First-principles data

formula	symmetry	case	method	remark	mass-weighted displacement ΔQ between the charge states (-1/-2) [amu^½ Å]	largest displacement of an atom between the charge states (-1/-2) [Å]
monoclinic HfO2	P21/c	interstitial C, net spin 1 μB at charge -1 and 0 μB at charge -2, in a metastable form at charge -1	r2SCAN	one charge is never the lowest (negative U)	2.79	0.27